DFT results

PBEsol on r2SCAN+rVV10 geometries predicts that a free-standing Hf0.5Zr0.5O2 slab (parent phase: polar orthorhombic Pca21, orientation: (111), cation layers: 5) (polar axis c, Hf and Zr in alternate planes, with 1 × (O replaced by N on the positive face and O replaced by F on the negative face) per 45 Å² cell) (remark: not checked against measurements) has a specific surface energy (mean of both faces, relative to the crystal and free HF and NH3 and H2O at 0 K) of 1.35 J/m^2, an energy relative to the bulk monoclinic (P21/c) phase and free HF and NH3 and H2O at 0 K of 437.8 meV per cation, a total energy of the corresponding bulk phase relative to the bulk m-phase (P21/c) of 55.2 meV per cation, an energy change from the bare film (per pair of charges put on the faces, taking up HF and NH3 and giving off H2O, negative if favorable) of 0.000 eV and a difference in vacuum energy level, positively poled face minus negatively poled face of -0.26 eV.
r2SCAN+rVV10 predicts that a free-standing HfO2 slab (parent phase: polar orthorhombic Pca21, orientation: (001), cation layers: 6) (polar axis along c, 4 H2O adsorbed on each surface and 1 H⁺ transferred from the positive to the negative surface per 26 Å² cell) (remark: not checked against measurements) has a specific surface energy (mean of both faces, relative to the crystal and free H2O at 0 K) of -1.08 J/m^2, an energy with respect to the bulk monoclinic (P21/c) phase and isolated H2O at 0 K of -248.8 meV per cation and a total energy of the corresponding bulk phase relative to the bulk m-phase (P21/c) of 44.8 meV per cation.
r2SCAN on r2SCAN+rVV10 geometries gives a free-standing ZrO2 slab (parent phase: polar orthorhombic Pca21, orientation: (110), cation layers: 8) (polar along c, 1 × (2 N in place of 3 O) on each face of the 37 Å² cell) (remark: not checked against measurements) a specific surface energy (mean of both faces, relative to the crystal and free NH3 and H2O at 0 K) of 3.60 J/m^2, an excess energy over the bulk monoclinic (P21/c) polymorph and free NH3 and H2O molecules at 0 K of 1095.4 meV per cation, a total energy of the corresponding bulk phase relative to the bulk m-phase (P21/c) of 50.0 meV per cation, an oxygen-to-nitrogen exchange reaction energy of the bare film with NH3, evolving H2O, per 3 O replaced by 2 N (negative when favoured) of 4.527 eV and an abs. face-to-face vacuum-level offset of 0.01 eV.
PBEsol predicts that the (2 1 -1) facet of MoSi2 (C11b structure, unreconstructed, vicinal to (110), lowest-energy edge termination in PBEsol at midway chemical potentials, whose least coordinated atom is Si with 5 neighbours, stoichiometric) (remark: not checked against measurements) has a specific surface energy of 2.60 J/m^2.